First-principles data

* CoFe [R-3m], (11-20) surface, 7.6 Å film: LDA electronic density of states near the Fermi level (within about 0.2 eV) 1.288 states/eV per atom, spin polarization around the Fermi energy -59.17 %, maximum local spin moment 2.801 μB
* SnPtS2Se2 [#10], 2D form, thickness 1 layer: rev-vdW-DF2 enthalpy of formation -0.34 eV atom⁻¹
* WGe2 (tungsten digermanide) [#139]: MS2 electronic density of states near the Fermi level (within about 0.4 eV) 0.278 states/eV per atom
* Ti3MoSi2C6 [#5], neutral silicon vacancy defect (v_Si), 36-atom simulation cell: r2SCAN+SOC (remark: doubtful: the average over energy may be far from the value at the Fermi level itself, and can even change the other way) electronic density of states near the Fermi level (within about 0.4 eV) 0.280 states/eV per atom
* Co3Al8 [#12], (100) face, slab thickness = 8.1 Å: SevenNet-0 (machine-learned potential) surface energy 0.66 J/m2
* MnCuInAl [#99], (110) face, slab thickness = 4.2 Å: PBE work function 4.25 eV
* CuAu-type LiBi, lead on the bismuth site (Pb_Bi), 1 out of 16: PET-OMat-S (machine-learned potential) energy of substitution 0.11 eV
* ScAu2 [#139], (001) face, slab thickness = 4.4 Å: r2SCAN (remark: doubtful: it includes the strain energy of another functional's geometry) surface energy 1.36 J/m2
* ordered PbTe0.5S0.5 [#123], (110) face, slab thickness = 6.3 Å: PBE conduction band minimum below the vacuum level 3.53 eV
* beta-gallium selenide [#194], 2D form, 4 ML: optB86b-vdW conduction band minimum below the vacuum level 4.31 eV [measured: GaSe (phase not stated): electron affinity 3.35 eV]
* CaCH2O3Cl [C2/m], neutral Li interstitial, 32-atom cell: PBEsol total spin moment m_s of the cell 1 μB, maximum local spin moment 0.152 μB
* FeNiB [#46]: PET-OMat-S (machine-learned potential) (remark: without LO-TO splitting) highest optical phonon frequency at Γ 504 cm-1
* KLiBiNbO6 [R3]: PBE average electron effective mass 0.47 m0
* InGa3Al2N6 [#115]: PBEsol lattice parameter a 3.206 Å, lattice constant c 13.62 Å
* AlB5O [#12]: r2SCAN volume 8.6 Å^3/atom
* ordered Zr0.5Ti0.5Si [#11], (100) face, slab thickness = 10.3 Å: PBEsol average nearest-neighbor distance ⟨d_NN⟩ 2.547 Å, height difference between the highest and lowest nuclei in the film 8.758 Å, min. internuclear distance 2.413 Å
* SnGe2SiO8 [#5]: PBE calculated VBM–CBM gap 3.04 eV
* TiNbC2 [#166], (10-10) face, slab thickness = 3.6 Å: r2SCAN+rVV10 (remark: doubtful: it includes the strain energy of another functional's geometry) surface energy 3.23 J/m2
* W2GeSi3 [Cmmm], neutral Ge-on-Si antisite (next to 1 Ge, 4 Si and 5 W), 24-atom cell, from the pure elements: PBE (remark: doubtful: it includes the strain energy of another functional's geometry) defect formation enthalpy ΔH_f 0.82 eV
* Al2InGa2P3As2 [#8], (010) face, slab thickness = 6.0 Å: PBE surface energy 0.72 J/m2
* Ge2SSe [P21/m]: GLLB-SC orientationally averaged effective hole mass (harmonic average) 0.529 m0
* Mn3PdTe4 [#12]: PBE lattice parameter a 14.07 Å, lattice parameter b 4.153 Å, lattice constant c 7.213 Å
* Sc4InN5 [Immm], (010) surface, 9.0 Å film: r2SCAN surface energy 1.25 J/m2
* PbZrS3 [#62], (010) face, slab thickness = 5.6 Å: HSE06@PBE calculated VBM–CBM gap 2.56 eV